Simulation summary

When La2Pd3IrPb4 (P4mm) is calculated with DFT (PBE), the mass density is 10.88 g cm⁻³, the ⟨dNN⟩ is 2.880 Å, the a-axis lattice constant is 4.749 Å, the c-axis lattice parameter is 10.94 Å and the average distance from the Pb site to its first coordination shell is 2.750 Å.
We ran DFT (r2SCAN) on SnSrTi2O6 (Fm-3m) and found that its mass density is 5.500 g cm⁻³, its ⟨dNN⟩ is 2.121 Å, its a-axis lattice constant is 7.834 Å and its mean Sn-site bond distance (CN = 12) is 2.770 Å.
When cubic perovskite SrCoO3 (Pm-3m) (-3% biaxial strain in the (001) plane) is calculated with DFT (PBEsol), the mass density is 6.137 g cm⁻³, the ⟨dNN⟩ is 2.009 Å, the shortest O–neighbor distance in the first coordination shell is 1.832 Å, the maximum first-shell bond length around oxygen is 1.961 Å and the relative change in the (001) interplanar spacing is 3.871 %. Experimentally, unstrained SrCoO3 (perovskite, Pm-3m) has a density of 5.605 g/cm³ (from unit-cell volume).
We ran DFT (PBEsol) on CoCu (Pm-3m) and found that its mass density is 9.359 g cm⁻³, its ⟨dNN⟩ is 2.417 Å, its a-axis lattice constant is 2.791 Å and its mean Cu-site bond distance (CN = 8) is 2.417 Å.